| crystal | space group | measured | functional | calculated band gap [eV] |
|---|---|---|---|---|
| NaGaGe$_2$Se$_6$ | Cc | - | hybrid DFT (HSE06) | 2.34 |
| lanthanum bismuth tin oxide (La$_2$Bi$_4$Sn$_6$O$_{21}$) | Fdd2 | - | DFT (r2SCAN) | 3.47 |
| alpha-FeP$_4$ | - | band gap = 0.32 eV (monoclinic, 300 K, thermal gap, twice the resistivity activation energy, resistivity vs temperature) | hybrid DFT (HSE06) | 2.04 |
| RbBaBiTeO$_6$ | F-43m | - | G0W0 with spin-orbit coupling | 2.76 |
| Cs2SrSiO4 | Pca21 | - | hybrid DFT (HSE06) | 5.24 |
| magnesium gallium oxide (MgGa$_2$O$_4$) | R-3 | - | hybrid DFT (HSE06) | 4.63 |
| MgGeP2 | I-42d | MgGeP2 (sphalerite, F-43m): band gap = 2.0 eV | DD-RSH-CAM with spin-orbit coupling | 2.23 |
| WCo2Ru | Cmcm | - | DFT (r2SCAN) | 0.00 |
| lead copper ruthenium oxide (Pb$_3$CuRu$_4$O$_{14}$) | R-3m | - | DFT (r2SCAN) | 0.00 |
| orthorhombic BeSiN$_2$ | - | - | GW (G0W0@r2SCAN) | 7.42 |